Simulation summary

amorphous Zr56Bi32Ti12 oxide by r2SCAN+rVV10 (remark: a learned potential made the glass) -> density (d) 6.559 g/cm³, E-modulus 103 GPa, mean number of nearest neighbours around a cation 6.08, mean bond length 2.164 angstrom, ΔE_f -2.96 eV per atom
a-Fe-B-Co (10 at.% B and 8 at.% Co, balance Fe) by r2SCAN (remark: a learned potential made the glass) -> density (d) 7.578 g/cm³, mean coordination number ⟨r⟩ 12.5, mean bond length 2.530 angstrom, ΔE_f 0.0797 eV per atom
non-crystalline Se-Si-Ge (33 at.% Si and 5 at.% Ge, balance Se) by r2SCAN+rVV10 (remark: a learned potential made the glass) -> density (d) 3.308 g/cm³, E-modulus 14.2 GPa, mean coordination number ⟨r⟩ 2.74, mean bond length 2.320 angstrom, ΔE_f -0.343 eV per atom
non-crystalline S-Sb-Te-Ge (32 at.% Sb, 12 at.% Te and 6 at.% Ge, balance S) by r2SCAN+rVV10 (remark: a learned potential made the glass) -> density (d) 4.226 g/cm³, E-modulus 19.4 GPa, mean coordination number ⟨r⟩ 2.51, mean bond length 2.515 angstrom, ΔE_f -0.188 eV per atom
amorphous Ge43Sb7S50 by r2SCAN+rVV10 (remark: a learned potential made the glass) -> density (d) 3.772 g/cm³, E-modulus 30.5 GPa, mean coordination number ⟨r⟩ 2.92, mean bond length 2.385 angstrom, ΔE_f -0.163 eV per atom
non-crystalline zinc silicon germanium tungsten oxide (Zn0.5Si0.3Ge0.1W0.1O1.6) by r2SCAN+rVV10 (remark: a learned potential made the glass) -> density (d) 4.609 g/cm³, E-modulus 74.4 GPa, mean number of nearest neighbours around a cation 4.30, mean bond length 1.849 angstrom, ΔE_f -2.18 eV per atom
non-crystalline Hf-Lu-O (cation ratio Hf:Lu = 79:21) by r2SCAN+rVV10 (remark: a learned potential made the glass) -> density (d) 9.338 g/cm³, E-modulus 136 GPa, mean number of nearest neighbours around a cation 6.34, mean bond length 2.131 angstrom, ΔE_f -3.74 eV per atom
non-crystalline boron silicon oxide (B0.5Si0.5O1.75) by r2SCAN+rVV10 (remark: a learned potential made the glass) -> density (d) 2.016 g/cm³, E-modulus 35.5 GPa, mean number of nearest neighbours around a cation 3.50, mean bond length 1.511 angstrom, ΔE_f -2.74 eV per atom
non-crystalline Te-Se-Si-Ge (35 at.% Se, 15 at.% Si and 5 at.% Ge, balance Te) by r2SCAN+rVV10 (remark: a learned potential made the glass) -> density (d) 4.555 g/cm³, E-modulus 15.7 GPa, mean coordination number ⟨r⟩ 2.46, mean bond length 2.507 angstrom, ΔE_f -0.126 eV per atom
non-crystalline lanthanum tantalum niobium oxide (La0.5Ta0.26Nb0.24O2) by r2SCAN+rVV10 (remark: a learned potential made the glass) -> density (d) 6.456 g/cm³, E-modulus 81.2 GPa, mean number of nearest neighbours around a cation 6.62, mean bond length 2.273 angstrom, ΔE_f -3.41 eV per atom
amorphous As46Sb24Te25Se5 by r2SCAN+rVV10 (remark: a learned potential made the glass) -> density (d) 5.503 g/cm³, E-modulus 26.6 GPa, mean coordination number ⟨r⟩ 2.77, mean bond length 2.667 angstrom, ΔE_f 0.0704 eV per atom
a-Ti-Ca-B (39 at.% Ca and 5 at.% B, balance Ti) by r2SCAN (remark: a learned potential made the glass) -> density (d) 2.714 g/cm³, mean coordination number ⟨r⟩ 11.8, mean bond length 3.258 angstrom, ΔE_f 0.216 eV per atom